| Compound | Space group | Case | experiment | Theory | Remark | Result |
|---|---|---|---|---|---|---|
| AcKO2 | P6_3/mmc, hexagonal | - | - | DFT-PBEsol | - | magnetic moment per atom 0.00 μB per atom |
| Cs2F6NaSb | Fm-3m, cubic | - | - | r2SCAN, of the electrons alone, at long wavelengths | - | RI 1.573; birefringence δ 0.000 |
| Cs2F6RbTl | Fm-3m, cubic | - | - | DFT-r2SCAN | without LO-TO splitting | highest Γ-point phonon frequency 480 cm^-1 |
| BiCsIn | P4/nmm, tetragonal | - | - | r2SCAN+rVV10 | - | magnetic moment per atom 0.00 μB per atom |
| Ac2CuRbS3Te | Cmcm, orthorhombic | - | - | DFT-r2SCAN | - | magnetic moment per atom 0.00 μB per atom |
| Li2MgPt2Al3 | P-4m2 | - | - | r2SCAN, for the best-conducting or the mean polarisation | - | energy ħω_pl of the lowest plasma resonance (highest-conductivity or mean polarisation) 2.61 eV |
| AlGaSi6Y4 | P-6m2, hexagonal | - | - | DFT-r2SCAN | - | magnetic moment per atom 0.00 μB per atom |
| KB2PO6 | Pna21 | - | - | r2SCAN+rVV10 | - | ρ_calc 2.39 g cm⁻³; energy relative to competing phases 54 meV per atom; cohesive energy 5.93 eV atom⁻¹ |
| Ag2BaGeS4 | I222, orthorhombic | - | - | r2SCAN+rVV10 | without LO-TO splitting | highest Γ-point phonon frequency 391 cm^-1 |
| MnP-type nickel monosilicide | - | - | - | DFT-PBEsol | - | PBEsol (∂P/∂T)_V at 300 K 4.96 MPa/K |
| K2TeI2Cl4 | I4/m | - | - | DFT-r2SCAN | - | optical dielectric constant 3.84 |
| DyNaO6Ti2 | Pmn2_1, orthorhombic | - | - | DFT-r2SCAN | 4f moments left out | magnetic moment per atom 0.00 μB per atom |
| BaHgS2 | Pmc2_1, orthorhombic | - | - | r2SCAN+rVV10 | - | static relative permittivity 14.6 |
| tetragonal GeS2 | I-42d | - | GeS2 (phase not stated): band gap 3.4 eV | r2SCAN+rVV10 | - | calculated E_gap 2.82 eV |
| Cd2SiS4 | I-42m | start: r²SCAN | - | GW (G0W0 from r2SCAN) | - | calculated E_gap 3.65 eV |
| Sr3Mg3CuCd2 | P-62m | - | - | DFT-r2SCAN | - | ρ_calc 3.95 g cm⁻³; energy relative to competing phases 49 meV per atom; cohesive energy 2.01 eV atom⁻¹; DOS at the Fermi level 0.79 per eV per atom |
| GaHgTe5Tl2 | Imm2, orthorhombic | - | - | r2SCAN+rVV10 | - | calculated E_gap 0.00 eV |
| HfMoNi6 | P-6m2, hexagonal | - | - | DFT-r2SCAN | - | V/N 12.1 Å^3/atom |
| CsBi3O5 | R3m | - | - | DFT-r2SCAN | - | E_form -1.03 eV atom⁻¹ |
| PdRhTh4 | I422, tetragonal | - | - | DFT-r2SCAN | - | V/N 26.1 Å^3/atom |
| LiNiSb | F-43m, cubic | - | - | DFT-PBEsol | - | magnetic moment per atom 0.00 μB per atom |
| Sr2Mg2In | Immm | wavelength: 350, thickness: 10 | - | DFT-PBEsol | - | smallest principal plasma frequency ħω_p 3.19 eV; intermediate principal plasma energy normalized to the largest 0.90; reflectance (350 nm) 49 %; Q_LSP (−ε′/ε″) at 350 nm 0.61; CIE 1976 lightness (L*) 84; CIELAB a* 0.00 |
| CaGe2Zn2 | I4/mmm, tetragonal | - | - | DFT-r2SCAN | - | width of the hyperbolic energy window 0.00 eV; C* value in CIELAB colour space 4; CIE 1976 lightness (L*) 78; CIELAB a* 2; b* color value (+ yellow, − blue) -4; smallest principal plasma frequency ħω_p 3.54 eV |
| GeNNa | P6_3mc, hexagonal | - | - | DFT-HSE06 | - | calculated lowest direct bandgap 2.97 eV; ρ_calc 4.26 g cm⁻³; energy relative to competing phases 88 meV per atom |